Calculated properties

| crystal | space group | system | theory | remark | conduction band minimum below the vacuum level [eV] |
|---|---|---|---|---|---|
| BaZn₂Bi₂ | P-3m1 | (10-11)-oriented surface, d_slab = 3.6 Å | GGA-PBEsol | - | 3.77 |
| In₅PAs₃Sb | Imm2 | (0 1 0)-oriented surface, d_slab = 8.7 Å | TM | - | 3.92 |
| trirutile LiNbWO₆ | - | (1 0 0)-oriented surface, d_slab = 4.7 Å | r2SCAN+rVV10 | - | 4.04 |
| Mg2SSe | Pmmn | (100) surface, 7.5 Å film | TPSS | - | 3.35 |
| SrSn₂Se₃ | P-3m1 | (10-10)-oriented surface, d_slab = 7.4 Å | HSE | - | 4.25 |
| SrCa₄S₅ | C2/m | (1 0 0)-oriented surface, d_slab = 11.6 Å | PBEsol+D3(BJ) | - | 3.08 |
| In₄GaAs₄Sb | I-4m2 | (1 0 0)-oriented surface, d_slab = 4.3 Å | LDA | - | 4.15 |
| germanium diiodide | P-3m1 | 2D sheet, number of layers: 1 | rev-vdW-DF2 | - | 3.92 |
| Ga₃Al₂As₂Sb₃ | I-4m2 | (1 0 0)-oriented surface, d_slab = 8.4 Å | PBEsol+D3(BJ) | doubtful: the cells may differ in a second way, such as a distortion that only some of them made, so their differences needn't come from the stated change | 3.94 |
| RbNaO | P4/nmm | (1 0 0)-oriented surface, d_slab = 8.1 Å | SCAN | - | 1.04 |
| Cs₄ZnAs₂ | R-3m | (11-20)-oriented surface, d_slab = 6.2 Å | HSE | - | 1.01 |
| RbGaPH | P3m1 | (11-20) surface, 7.9 Å film | LDA | - | 2.22 |
| CsK₂At₃ | P-3m1 | (10-10)-oriented surface, d_slab = 4.5 Å | r²SCAN | - | 1.98 |
| BaZn₂Sb₂ | Pnma | (0 1 0)-oriented surface, d_slab = 6.7 Å | r²SCAN | - | 3.18 |
| FeSO4 | Pmn21 | (100) surface, 5.9 Å film | HSE | not the ground state | 2.99 |
| lanthanum vanadate | I4₁/a | (0 0 1)-oriented surface, d_slab = 14.8 Å | r2SCAN+D3(BJ)-ATM | - | 3.70 |